Crystal; Symmetry; Functional; Remark; Surface energy σ [J/m²]
orthorhombic KN2Nb(011) surface; Pbca; r2SCAN; may be polar; 1.44